Calculated properties

r2SCAN run on FeNi2 in I41/amd finished: ρ_calc = 8.73 g/cm3; vs lab value: FeNi2 (awaruite, Pm-3m): density 8.1 g/cm³ (natural mineral, specific gravity, minor Co, S and SiO2)
r2SCAN+rVV10 run on neptunium tetrachloride in I41/amd finished: ρ_calc = 4.92 g/cm3; vs lab value: density 4.95 g/cm³
r2SCAN+U run on Ti2OF5 in Imm2 finished: ρ_calc = 3.05 g/cm3
r2SCAN run on scandium niobate in I41/a (remark: elastically unstable) finished: ρ_calc = 5.11 g/cm3